| compound | symmetry | case | functional | remark | result |
|---|---|---|---|---|---|
| TiCo5 | R32 | - | PBE | doubtful | electronic DOS in a window of about ±0.4 eV centered on the Fermi energy 1.117 states/eV per atom; spin polarization near the Fermi level -38.75 %; maximum site-projected spin moment 1.272 μ_B; free-carrier plasma energy averaged over all directions 3.655 eV; bare in-plane plasma frequency ωp,ab 3.710 eV; intraband plasma frequency ωp (E ∥ c) 3.543 eV |
| 1T'-TaTe₂ | C2/m | neutral Te-site vacancy (V_Te) (site 1 of 3), 27-atom cell | PBE+D3(BJ) | - | electronic DOS in a window of about ±0.4 eV centered on the Fermi energy 0.431 states/eV per atom |
| GeSn | I-4m2 | under +1.5% of biaxial strain in the (001) plane | WC | - | electronic DOS in a window of about ±0.4 eV centered on the Fermi energy 0.083 states/eV per atom |
| Hf4TiC5 | C2/m | - | vdW-DF2 | - | electronic DOS in a window of about ±0.4 eV centered on the Fermi energy 0.149 states/eV per atom |
| LiS₄ScTa | P2/m | Cl-on-S substitution (Cl_S) (5-fold site), 25% Cl | PBEsol | - | electronic DOS in a window of about ±0.4 eV centered on the Fermi energy 0.380 states/eV per atom |
| 3R-CaSi₂ | R-3m | under -1.2% of biaxial strain in the (0001) plane | PBE | - | electronic DOS in a window of about ±0.4 eV centered on the Fermi energy 0.211 states/eV per atom |
| Al₃Co₂Ni | P-3m1 | neutral Co-site vacancy (V_Co), 36-atom cell | r2SCAN+rVV10 | - | electronic DOS in a window of about ±0.4 eV centered on the Fermi energy 0.351 states/eV per atom; spin polarization near the Fermi level 18.04 %; maximum site-projected spin moment 0.922 μ_B |
| CSi₃ | P-4m2 | neutral C-site vacancy (V_C), 32-atom cell | PBE+D3 | - | electronic DOS in a window of about ±0.4 eV centered on the Fermi energy 0.233 states/eV per atom |
| ZrTi2N3 | Immm | - | PBEsol | - | electronic DOS in a window of about ±0.4 eV centered on the Fermi energy 0.411 states/eV per atom; shear modulus (VRH average) 174.2 GPa; isotropic Young's modulus in the Voigt–Reuss–Hill (VRH) scheme 432.5 GPa; isotropic Poisson ratio (VRH) 0.242 |
| PdPtSi₂ | Pmn2₁ | Ni-on-Pd substitution (Ni_Pd), 1 in 8 | PBE | - | electronic DOS in a window of about ±0.4 eV centered on the Fermi energy 0.287 states/eV per atom |
| CoCuInSb | Pmn2₁ | Mg-on-In substitution (Mg_In), 1 in 8 | PBE | - | electronic DOS in a window of about ±0.4 eV centered on the Fermi energy 0.617 states/eV per atom |
| AlB₄N₃P₂ | Cm | neutral N-site vacancy (V_N) (site 2 of 3), 30-atom cell | optB88-vdW | - | electronic DOS in a window of about ±0.4 eV centered on the Fermi energy 0.128 states/eV per atom |